## LiTCB (space group P-43m)
AM05 results
volume: 17.0 A^3/atom

## stannite-type CoCu2GeSe4
PET-OMat-S (machine-learned potential) results
remark: not the ground state
volume: 22.0 A^3/atom

## OsMnBaO6 (space group P312)
DFT-PBEsol results
remark: doubtful
volume: 14.1 A^3/atom

## RhNiKCl6 (space group P-31c)
DFT-PBEsol results
volume: 24.9 A^3/atom

## PbVHf2 (space group P4/mmm)
DFT-PBEsol results
volume: 19.6 A^3/atom

## Zn3Hg2MgCaS7 (space group Cm), at 1 GPa
DFT-PBEsol results
volume: 22.4 A^3/atom

## GeO (space group Pmma)
r2SCAN+D3(BJ) results
volume: 17.2 A^3/atom

## AgNCO (space group R3m)
DFT (r2SCAN) results
volume: 14.9 A^3/atom